Simulation summary

Formula	Case	Method	Remark	Result
6-layer stack of BN in Ab Ca Ab Ca Ab Bc stacking	stacking sequence read from the bottom up, capital letters denote anions	HSE06 on r2SCAN+rVV10 geometries	not checked against measurements	share of the valence band maximum on layer 6 from the bottom 0.00 %; conduction band minimum relative to the vacuum above (at M) -0.840 eV; share of the conduction band minimum on layer 1 from the bottom 0.00 %; share of the conduction band minimum on layer 2 from the bottom 1 %; share of the conduction band minimum on layer 3 from the bottom 9 %; share of the conduction band minimum on layer 4 from the bottom 22 %
6-layer WS2 stack with AbA CaC AbA BcB CaC AbA stacking	stacking sequence read from the bottom up, capital letters denote anions	HSE06 on r2SCAN+rVV10 geometries	not checked against measurements	share of the valence band maximum on layer 6 from the bottom 12 %; conduction band minimum relative to the vacuum above (at K) -3.998 eV; share of the conduction band minimum on layer 1 from the bottom 0.00 %; share of the conduction band minimum on layer 2 from the bottom 100 %; share of the conduction band minimum on layer 3 from the bottom 0.00 %; share of the conduction band minimum on layer 4 from the bottom 0.00 %